Calculated properties

When IIrTe2 [Iba2] is calculated with r2SCAN+rVV10, the computed smallest direct band-gap energy E_g,dir is 1.07 eV.
We ran r2SCANh on ClLaO2Pb [I4mm] and found that its computed smallest direct band-gap energy E_g,dir is 4.46 eV and its crystallographic density D_x is 6.55 g/cm3.
We ran HSE06 on Cl2O2Ta [C2/c] and found that its computed smallest direct band-gap energy E_g,dir is 2.43 eV.
We ran HSE06 on FNaNi4O4 [I4/mmm] and found that its computed smallest direct band-gap energy E_g,dir is 4.60 eV.
When AlBa2O6Sb [Fm-3m] is calculated with r2SCANh, the computed smallest direct band-gap energy E_g,dir is 3.33 eV, the crystallographic density D_x is 6.87 g/cm3 and the E_compound − E_competing phases is 12 meV per atom.
We ran HSE06 on AsBiSe2Te [P2_1/c] and found that its computed smallest direct band-gap energy E_g,dir is 1.47 eV.
We ran HSE06 on O4SeSr [Cmcm] and found that its computed smallest direct band-gap energy E_g,dir is 6.33 eV.
We ran HSE06 on Cs2KAg2Cl5 [Immm] and found that its computed smallest direct band-gap energy E_g,dir is 4.31 eV and its crystallographic density D_x is 3.48 g/cm3.
We ran PBE on PbSe [R-3c] and found that its computed smallest direct band-gap energy E_g,dir is 1.12 eV. Experimentally, PbSe (rocksalt, Fm-3m) has a smallest direct gap of 0.29 eV (300 K, direct).
We ran HSE06 on Br3CaTl [R3c] and found that its computed smallest direct band-gap energy E_g,dir is 4.99 eV.
We ran HSE06 on GaLu3O6 [P2_1/c] and found that its computed smallest direct band-gap energy E_g,dir is 6.15 eV.
We ran HSE06 on BCsS2 [Immm] and found that its computed smallest direct band-gap energy E_g,dir is 3.77 eV.
When Ag3KS2 [P-3m1] is calculated with HSE06, the computed smallest direct band-gap energy E_g,dir is 2.97 eV.
We ran r2SCAN+U on CsCr2F6 [C2/m] and found that its computed smallest direct band-gap energy E_g,dir is 0.62 eV.
We ran HSEsol on KLiCd3S4 [I-4m2] and found that its computed smallest direct band-gap energy E_g,dir is 2.00 eV, its crystallographic density D_x is 3.91 g/cm3 and its E_compound − E_competing phases is 157 meV per atom.
We ran HSE06 on F2KLi [I-42d] and found that its computed smallest direct band-gap energy E_g,dir is 8.54 eV, its crystallographic density D_x is 2.43 g/cm3 and its E_compound − E_competing phases is 44 meV per atom.
When Tl3AlF6 [C2/m] is calculated with HSE06, the computed smallest direct band-gap energy E_g,dir is 5.25 eV.
When Na2CaSb2 [P4/mbm] is calculated with HSE06, the computed smallest direct band-gap energy E_g,dir is 0.24 eV.
When Te6ICl2 [Cm] is calculated with r2SCAN+rVV10, the computed smallest direct band-gap energy E_g,dir is 0.83 eV.
We ran HSE06 on Au2CsF7 [C2/c] and found that its computed smallest direct band-gap energy E_g,dir is 4.06 eV.
When Li3Zr3N5 [R3m] is calculated with r2SCAN, the computed smallest direct band-gap energy E_g,dir is 1.21 eV.
When Ag3RbS2 [C2/m] is calculated with HSE06, the computed smallest direct band-gap energy E_g,dir is 1.22 eV.
When Ag6Sn5Se8 [P3m1] is calculated with PBE, the computed smallest direct band-gap energy E_g,dir is 0.42 eV.
We ran HSE06 on F7Hg2Rb3 [I4/mmm] and found that its computed smallest direct band-gap energy E_g,dir is 4.68 eV.